Calculated properties

ωB97M-V/SMD//B3LYP-D4 gives the aq. reaction producing NH3 + AlBr(OH)2(H2O) from HBr + Al(OH)2(NH2)(H2O) (undissociated molecules at 1 mol/L in pure water, no explicit solvent) (remark: checked against only a few measurements) a ΔrG(25 °C) of -11.6 kJ mol⁻¹ and an electronic energy difference ΔEel (products minus reactants) of -14.5 kJ mol⁻¹.
HSE06 ΔSCF on r²SCAN+rVV10 geometries gives a C atom (bonded to 3 F and C; one of 2 alike) of intact adsorbed hexafluoroacetylacetone (enol) on fluorinated wurtzite ZnO(10-10), with 11.9 F per nm² (coverage 0.75 per nm²) (remark: not checked against measurements; the surface is metastable, as it has a lower form; at best metastable, as a reacted form is lower; a bond of the surface opens) a C 1s BE shift relative to the free Hhfac molecule (C bonded to 3 F and C), 2-atom average of 0.19 eV.
DD-r²SCAN gives Sc on Hf's site next to interstitial H in HfZrO4 (Pc) (an ordered alloy, in its lowest form at each charge) (remark: not checked against measurements) a relaxation volume (charge state +1, electron reservoir at the VBM) of 2.2 Å³ and a relaxation volume for q = +1, EF at the CBM of 4.3 Å³.
transition-state theory with Eckart tunneling on CCSD(T)//ωB97X-D3(BJ) gives the metathesis reaction AlH(CH3)2 + BBr3 → AlH(CH3)Br + BBr2CH3 in the gas phase (remark: not checked against measurements; overstated, as the saddle lies below the reactants; its basis overbinds saddles with such heavy atoms, so the barrier is probably too low) a log10 k_HPL at 100 °C (k in cm³/molecule/s) of -16.4, a log10 k_HPL at 200 °C (k in cm³/molecule/s) of -16.1, a log10 k_HPL at 300 °C (k in cm³/molecule/s) of -15.8 and a log10 k_HPL at 400 °C (k in cm³/molecule/s) of -15.6.